## NbRh (P4/mmm), Pd at the Rh position, 25% Pd
BEEF-vdW results
electronic density of states near the Fermi level (within about 0.4 eV): 0.855 states/eV per atom

## Ru3CoAl4 (P4/mmm), Ga at the Co position, 1 in 4
MS0 results
electronic density of states near the Fermi level (within about 0.4 eV): 0.580 states/eV per atom